Calculated properties

compound, symmetry, theory, n∞, electronic dielectric constant, n(589 nm), long-wavelength Δn, optical anisotropy Δn (589 nm), absorption threshold for vertical transitions at α = 1 μm⁻¹ [eV]
Pb2ScPaO6, C2/m, r²SCAN shifted to the HSE06 gap with spin–orbit coupling, 2.36, 5.56, 2.47, 0.064, 0.086, 2.85